1. In3Ga3As2Sb4 (space group P3m1), Cd substituting for In (site 1 of 3), 1 in 9: PBEsol (remark: doubtful) total spin moment ms of the cell 0.332 μ_B, highest spin magnetic moment among all atomic sites 0.043 μ_B